Calculated properties

- Zr-Pd-Al compound Zr2PdAl3 [R-3m, rhombohedral]: GAM E_form -0.7 eV atom⁻¹